When a 2D sheet of 4H-cadmium(II) bromide (2 monolayers) is calculated with mTASK (remark: doubtful), the hole mass (harmonic mean over directions) is 1.177 m_e.

When a 2D sheet of monoclinic InGaSe3 in C2/m, No. 12 (2 monolayers) is calculated with r²SCAN+D3(BJ) (remark: doubtful), the hole mass (harmonic mean over directions) is 1.756 m_e.

When HgIn4P4S in R3m is calculated with GGA-PBEsol, the hole mass (harmonic mean over directions) is 0.111 m_e, the shear modulus (Hill average) is 29.01 GPa, the Young's modulus (Hill average) is 75.79 GPa, the elastic constant C11 is 109.5 GPa and the elastic constant C12 is 44.30 GPa.

When monoclinic Ge6TeSe5 in Cm, No. 8 is calculated with GGA-PBEsol (remark: doubtful), the hole mass (harmonic mean over directions) is 0.263 m_e.

When tetragonal Ba4NaAgLi2Te4F4 in I-42m, No. 121 is calculated with mBJ, the hole mass (harmonic mean over directions) is 0.923 m_e.

When monoclinic Si3CN4 in Pm, No. 6 is calculated with r²SCAN, the hole mass (harmonic mean over directions) is 0.613 m_e and the energy of mixing from CN and SiN in the Pnnm structure is 176.0 meV/atom.

When Sn8Se5S3 in P1 is calculated with r²SCAN+rVV10, the hole mass (harmonic mean over directions) is 0.273 m_e and the energy of mixing from SnS and SnSe in the Cmc21 structure is 5.103 meV/atom.

When monoclinic AgCdGaSe3 in Cc, No. 9 is calculated with r²SCAN (remark: doubtful), the hole mass (harmonic mean over directions) is 0.808 m_e.

We ran r²SCAN+rVV10 on tetragonal CaTeMoO6 in P-421m, No. 113 (remark: doubtful) and found that its hole mass (harmonic mean over directions) is 2.253 m_e.

We ran HSE06+D3 on a 2D sheet of monoclinic MgSn4ZnO6 in Cm, No. 8 (2 monolayers) (remark: doubtful) and found that its hole mass (harmonic mean over directions) is 1.468 m_e.

We ran mBEEF on trigonal YAgSe2 in P-3m1, No. 164 and found that its hole mass (harmonic mean over directions) is 0.382 m_e.

When orthorhombic IrPTe in Pca21, No. 29 is calculated with SCAN+rVV10, the hole mass (harmonic mean over directions) is 0.380 m_e.